With HSE06, we obtain for MgZnSi2As4 (space group I-4) an energy of formation of -0.32 eV/atom.
With r2SCAN+rVV10, we obtain for LiCaAs (space group P-62m) a density of 3.27 g/cm³, an energy above competing phases of 7 meV/atom and a cohesive energy of 3.53 eV/atom.
Calculations on NbO(AsO4) (space group P4/n) with HSE06 yield a theoretical band gap of 5.18 eV.
With PBEsol, we obtain for KTbGeSeS3 (space group P212121) a density of 4.12 g/cm³ and an energy above competing phases of 5 meV/atom.